Simulation summary

Crystal	Space group	Case	Functional	Remark	Result
CH₃CH₂CH₂CH(a) → CH₃CH₂CH₂C(a) + H(a) on the Ir(211) facet	-	-	harmonic transition-state theory on rev-vdW-DF2	this method missed its lab check on barriers	log10 of the forward rate constant in s⁻¹ (200 °C) 10.7; log10 of the forward rate constant in s⁻¹ (300 °C) 11.2; log10 of the forward rate constant in s⁻¹ (400 °C) 11.5; log10 of the backward rate constant in s⁻¹ (300 °C, per site at unit coverages) 5.7
C	Fd-3m, cubic	sheared along [110] on (001), cell otherwise free to relax	RPBE	-	true shear stress (at 20% shear strain) 85.5 GPa
a-InGaZnO₄ obtained at a quenching rate of 270 K ps⁻¹	-	O atom (bonded to 1 In and 2 Ga; 2.69 Å from the defect) at an O vacancy holding two H (charge +2; as one H on metal and a hydroxyl; the missing O was bonded to 1 In, 1 Ga and 2 Zn; nearest metals Ga at 1.8 Å, In at 2.1 Å, Zn at 2.4 Å, Zn at 2.5 Å and In at 3.5 Å)	r²SCAN	such values missed their lab check; a learned potential made the glass	quadrupole coupling C_Q of ¹⁷O 5.92 MHz; field-gradient asymmetry η 0.51
slab of Si(110) whose top-layer atoms are each capped with one H	-	etch step (*Si)(*SiH)2SiH + HBr(g) → (*SiH)2SiHBr + *SiH (HBr breaking the Si-Si back bond), 1.25 nm² supercell	transition-state theory on rev-vdW-DF2//r2SCAN+rVV10	r2SCAN+rVV10 missed its lab check on barriers	log10 of the rate of crossing the barrier in s⁻¹ (from the gas at 1 Torr, per free site, 25 °C) -27.0; log10 of the rate of crossing the barrier in s⁻¹ (from the gas at 1 Torr, per free site, 250 °C) -14.1; log10 of the rate of crossing the barrier in s⁻¹ (from the gas at 1 Torr, per free site, 600 °C) -7.1; log10 of the rate constant of crossing the barrier in s⁻¹ (from the adsorbed state, 25 °C) -20.2; log10 of the rate constant of crossing the barrier in s⁻¹ (from the adsorbed state, 250 °C) -6.4
clean TiN(100)	-	reaction Ru(PhEt)(Et-chd) → Ru(PhEt)* + Et-chd* (Ru(PhEt)(Et-chd) = (1-ethyl-1,4-cyclohexadiene)(ethylbenzene)ruthenium), 1.16 nm² surface unit cell	r2SCAN+rVV10	this method missed its lab check on barriers; a lower path may exist; crowded by its periodic images; other bonds change too; the saddle may be that of another motion	transition-state energy (relative to the separated reactants) 0.11 eV
Si–O scission (cluster: Si(CH₃)₃-OSiH₃, model for: low-k SiCOH, etchant: aq. H₃PO₄ with H₃O⁺)	-	3 extra explicit H2O, [preassociated etchant] = 1 M, direct route, no adduct	ωB97M-V/C-PCM//B3LYP-D4	this method missed its lab check	Gibbs energy of the reactant complex relative to the separated reactants (25 °C) 29.6 kJ/mol; Gibbs energy of the transition state relative to the separated reactants (Si-O forms, Si-O breaks and 2 H transfers, 25 °C) 85.8 kJ/mol; Gibbs energy of the product complex relative to the separated reactants (25 °C) 27.3 kJ/mol
gas-phase reaction Si(NMe2)3(OtBu) → Si(NMe2)3 + OtBu	-	-	PBE0-D3(BJ)	-	Si-O distance to the leaving ligand in the reactant 1.639 Å; total Wiberg-Mayer bond order to the leaving ligand 0.76; relaxed force constant of the bond that breaks 438 N/m; Bader charge on the leaving ligand in the reactant -0.82 e; electronic dissociation energy to unrelaxed fragments 505 kJ/mol
post-abstraction complex for MoO₂Cl₂ + H → MoO₂Cl + HCl (gas phase)	-	2S+1 = 2	ωB97X-D3(BJ)	-	entropy at 298 K and 1 bar relative to the separated reactants -77.9 J/(mol K); total Hirshfeld charge on the first reactant's atoms -0.16 e; net spin population on the first reactant's atoms 0.98
SiF₂Cl₂⁻(g) → SiFCl₂(g) + F⁻(g)	-	-	ωB97M-V//ωB97X-D3(BJ)	not checked against measurements	dissociation energy at 0 K 3.90 eV
clean Ru(0001) surface	-	(ethylcyclopentadienyl)(pyrrolyl)ruthenium adsorbed on a full inhibitor layer of acetylacetone (enol) (bound by Hacac → C5H7O2* + ½ H2; 2.5 per nm²), cell footprint 1.57 nm², gas pressure set to 10 Pa	transition-state theory on optB88-vdW//r2SCAN+rVV10	not checked against measurements; with estimated vibrations	log10 of the equilibrium fractional coverage by the intact molecule, ignoring reactions (250 °C) -4.1
α-cristobalite SiO₂(101) terminated by 4.9 non-geminal single silanol groups per nm²	-	reaction O-Mo(NMe2)3* → O-Mo(NMe2)(NMeCH2)* + HNMe2 (hydrogen transfer between ligands; following O-H* + Mo(NMe2)4 → O-Mo(NMe2)3* + HNMe2; the grafted Mo is bonded to one O of the surface), surface cell area 1.63 nm²	transition-state theory on HSE06-D3(BJ)//r2SCAN+rVV10	not checked against measurements; a spin crossing wasn't calculated	log10 of the rate constant of crossing the barrier in s⁻¹ (100 °C) -8.8; log10 of the rate constant of crossing the barrier in s⁻¹ (200 °C) -4.4; log10 of the rate constant of crossing the barrier in s⁻¹ (300 °C) -1.5; log10 of the rate constant of crossing the barrier in s⁻¹ (400 °C) 0.6
amorphous InGaZnO_x (In/Ga/Zn molar ratio 4/2/3)	-	O atom (neighbours In at 2.12 Å (which has 5 O), In at 2.16 Å (4 O), In at 2.22 Å (6 O), In at 2.47 Å (6 O); 2.79 Å from the defect) at an O vacancy (charge +1; the missing O was bonded to 3 In and 1 Zn; nearest metals Zn at 2.0 Å, In at 2.1 Å, In at 2.6 Å, In at 3.1 Å and Zn at 3.6 Å)	LAK on r2SCAN geometries	a learned potential made the glass; it may ionize in a larger cell; this form is never the stable one in HSE06	net s spin on the atom (in its PAW sphere) 0.012 electrons; net p spin on the atom (in its PAW sphere) 0.069 electrons
3C-SiC	F-43m, cubic	Si-site Au, charge q = 0, 2S = 3, n_def = 1×10²⁰ cm⁻³	HSE06 (partly with r2SCAN force constants) + T-matrix and Boltzmann transport	the same calculation in r2SCAN missed its lab check; leaves out scattering by the defect's spin or reorientation; from a small supercell, whose images affect the defect strongly	mean phonon-defect scattering rate from the force-constant change alone (2 THz) 0.076 ns⁻¹; mean phonon-defect scattering rate from the force-constant change alone (3 THz) 0.44 ns⁻¹; mean phonon-defect scattering rate from the force-constant change alone (4 THz) 1.8 ns⁻¹; mean phonon-defect scattering rate from the force-constant change alone (6 THz) 30 ns⁻¹; mean phonon-defect scattering rate from the force-constant change alone (8 THz) 140 ns⁻¹; mean phonon-defect scattering rate from the force-constant change alone (12 THz) 82 ns⁻¹
clean W(110) surface	-	AlCl3 adsorbed on a full inhibitor layer of butanethiol (bound by BuSH → C4H9* + S* + ½ H2; 2.7 per nm²), less one molecule per cell,, 1.48 nm² surface unit cell	r2SCAN+rVV10	-	shortest distance from the molecule's Cl to the surface's W 2.58 Å; shortest distance from the molecule's Al to the surface's W 2.68 Å; height of the precursor's Al above the undisturbed layer's top heavy atom -2.0 Å; net Bader charge of the adsorbed molecule -0.48 e
clean MgO(100)	-	C atom (bonded to O and W, and to O of the surface) of intact adsorbed W(CO)6, adsorbate coverage of 0.71 per nm²	HSE06 ΔSCF on r2SCAN+rVV10 geometries	its lab check passed, but had no case like this; less sure, as electrons probably drifted into a level that the hole pulls down	core-level C 1s binding energy (from the vacuum level of the adsorbate-free surface, calibrated to one measured line) 291.76 eV
layered hexagonal (held flat) ZnO with Sr on 8.33% of the cation sites	-	stress-free, one quasi-random Zn44Sr4O48 cell	PBEsol	not checked against measurements	lattice constant a 3.468 Å; lattice constant c 4.569 Å